| Formula | Space group | Case | Functional | Remark | Result |
|---|---|---|---|---|---|
| orthorhombic indium gallium oxide (In3GaO6) | Cmc2_1 | holes | HSE06+SOC | - | Seebeck coefficient S at T = 600 K and doping concentration 1e+18 cm⁻³ 733 μV/K; Seebeck coefficient S at T = 600 K and doping concentration 1e+19 cm⁻³ 534 μV/K; Seebeck coefficient S at T = 600 K and doping concentration 1e+20 cm⁻³ 336 μV/K; Seebeck coefficient S at T = 600 K and doping concentration 1e+21 cm⁻³ 133 μV/K |
| tetragonal thallium europium molybdenum oxide (TlEuMo2O8) | P4/nnc | - | r²SCAN | - | rms vibrational amplitude of thallium in the c direction at 298 K 0.170 Å; root-mean-square displacement of thallium perpendicular to the c axis at 298 K 0.176 Å; rms vibrational amplitude of europium in the c direction at 298 K 0.078 Å; root-mean-square displacement of europium perpendicular to the c axis at 298 K 0.081 Å; rms vibrational amplitude of molybdenum in the c direction at 298 K 0.077 Å; root-mean-square displacement of molybdenum perpendicular to the c axis at 298 K 0.089 Å |
| triclinic PdSe6Br2 | P-1 | absolute temperature 600 K | r2SCAN+rVV10 | - | lattice thermal conductivity 0.68 W/mK; lattice thermal conductivity κ_pure of isotopically pure material 0.68 W/mK; lattice thermal conductivity at a crystallite size of 100 nm 0.61 W/mK; thermal diffusivity due to phonons 0.45 mm²/s; isochoric heat capacity Cv 1.53 MJ/(m³ K); specific-heat-weighted anharmonic phonon linewidth in percent of frequency 5.1 |
| monoclinic indium chloride (InCl3) | C2/m | - | r2SCAN and r2SCAN+rVV10 | - | ion-clamped dielectric constant 3.16; ionic dielectric constant ε_ion 2.73; optical index n 1.78; optical anisotropy Δn 0.109; below-gap reflectance 0.078; electronic polarizability 10.5 Å³ per formula unit |
| InCrF4 | C2/c | - | r2SCAN+U | - | In RMS displacement per axis at 298 K 0.164 Å; Cr RMS displacement per axis at 298 K 0.082 Å; F RMS displacement per axis at 298 K 0.119 Å |
| Sr4RhNbO8 | Cmmm | holes | r2SCAN+SOC | - | Seebeck coefficient S at T = 600 K and doping concentration 1e+18 cm⁻³ 724 μV/K; Seebeck coefficient S at T = 600 K and doping concentration 1e+19 cm⁻³ 526 μV/K; Seebeck coefficient S at T = 600 K and doping concentration 1e+20 cm⁻³ 328 μV/K; Seebeck coefficient S at T = 600 K and doping concentration 1e+21 cm⁻³ 139 μV/K |
| orthorhombic NaOH | - | holes | r2SCAN+SOC | - | largest ratio of power factor to scattering time at 300 K 31 ×10¹⁰ W/(m K² s); largest ratio of power factor to scattering time at 600 K 58 ×10¹⁰ W/(m K² s); largest ratio of power factor to scattering time at 900 K 73 ×10¹⁰ W/(m K² s) |
| O3-NaRhO2 | R-3m | - | r²SCAN | - | average longitudinal optical (LO) phonon energy 63 meV |
| rhombohedral calcium bismuth telluride (CaBi2Te4) | R-3m | conduction electrons | r2SCAN+SOC | The undoped crystal's own electrons and holes change the coefficient by 10 μV/K or more up to 10¹⁸ per cm³ at 300 K, up to 10¹⁹ at 600 K and up to 10¹⁹ at 900 K, and the second set's often at heavier doping and lower temperature too. Those values hang on the gap, and on giving electrons and holes the same relaxation time. r2SCAN usually makes a gap too narrow. HSE06 gives these bands a gap of 0.16 eV | max. power factor/τ (Seebeck magnitude ≥ 100 μV/K, T = 300 K) 1.5 ×10¹⁰ W/(m K² s); max. power factor/τ (Seebeck magnitude ≥ 100 μV/K, T = 600 K) 4.1 ×10¹⁰ W/(m K² s); max. power factor/τ (Seebeck magnitude ≥ 100 μV/K, T = 900 K) 15 ×10¹⁰ W/(m K² s) |
| trigonal barium calcium antimonide (BaCa2Sb2) | P-3m1 | conduction electrons | HSE06+SOC | - | Seebeck coefficient S at T = 900 K and doping concentration 1e+18 cm⁻³ -663 μV/K; Seebeck coefficient S at T = 900 K and doping concentration 1e+19 cm⁻³ -465 μV/K; Seebeck coefficient S at T = 900 K and doping concentration 1e+20 cm⁻³ -270 μV/K; Seebeck coefficient S at T = 900 K and doping concentration 1e+21 cm⁻³ -98 μV/K |
| chenite (Pb4Cu(SO4)2(OH)6) | - | - | r²SCAN | - | Pb phonon band center 76 1/cm; Cu phonon band center 202 1/cm; H phonon band center 1655 1/cm; S phonon band center 657 1/cm; O phonon band center 436 1/cm |
| rhombohedral LaGa3(BO3)4 | R32 | - | r²SCAN | - | largest squared electromechanical coupling factor for thickness-shear vibration 14.6 %; maximum effective transverse piezoelectric stress constant of a clamped thin film 1.79 C/m2; maximum thin-film energy harvesting figure of merit 30.4 GPa |